DFT results

wurtzite ZnO [P63mc], In on Zn's site next to interstitial H, net spin 1 μB at charge +1 and 0 μB at charge 0, in a metastable form at charge 0 / DD-r2SCAN + one-dimensional multiphonon theory with HSE06 coupling (remark: one charge is never the lowest (negative U); the pair isn't bound at some charges; near or past the s-wave limit, so it only shows fast capture; such values missed their lab check badly, and real capture can be far faster) / σ_n (direct multiphonon, 300 K, q = +1) 3.7e-12 cm²
baddeleyite-type hafnium oxide, pair made of a H interstitial and Ca replacing Hf (H_i–Ca_Hf), net spin moment: 1 μB for charge +2, 0 μB for charge +1 / HISS + one-dimensional multiphonon theory with HSE06 coupling (remark: the same atoms are lower as another defect; the host also self-traps holes; from an extrapolated curve; such values missed their lab check badly, and real capture can be far faster) / direct multiphonon-emission cross section for valence-band hole capture at 300 K, q = +1 1.9e-17 cm²
β-silicon nitride, Ta interstitial (Ta_i), spin-polarized, total moment 1 μB at charge state 0 and 0 μB at charge state -1, not the lowest-energy structure but a metastable one at charge state -1 / DD-r2SCAN + one-dimensional multiphonon theory with HSE06 coupling (remark: one charge is never the lowest (negative U); other routes probably dominate; such values missed their lab check badly, and real capture can be far faster) / σ_n (direct multiphonon, 300 K, q = 0) 5.3e-20 cm²
4H-SiC [P63mc], Ge on Si's site next to interstitial H, on the quasi-cubic site of Si, net spin 1 μB at charge 0 and 0 μB at charge -1 / r2SCAN + one-dimensional multiphonon theory with HSE06 coupling (remark: one charge is never the lowest (negative U); the pair isn't bound at some charges; such values missed their lab check badly, and real capture can be far faster) / σ_n (direct multiphonon, 300 K, q = 0) 4e-19 cm²